At the r²SCAN level, TiGeNOF9 (P213) shows a V/N of 14.0 Å3/atom.
According to r²SCAN, the (010) surface of Li4SbN3 (Ibca) (remark: may be polar) has a surface formation energy of 1.58 J/m2.
According to r²SCAN, V12Mo3C14 (P63/mcm) has a heat of formation of -0.51 eV atom⁻¹.
At the HSE level, Sr2CoPdO4 (I4/mmm) shows a magnetization M of 0.00 μB per atom.